DFT results

rev-vdW-DF2 predicts that the band of the O-H stretch of weakly hydrogen-bonded OH bonded to Si (the higher in wavenumber of 2 such; 3 modes per cell) at the reacting site before the step O-H* + HfCl4 → O-HfCl3* + HCl on hydroxylated α-cristobalite SiO2(101) (single silanols, 4.9 OH/nm²) (simulation cell of 1.6 nm²) has a ⟨d⟩ of the stretching bonds of 0.976 Å.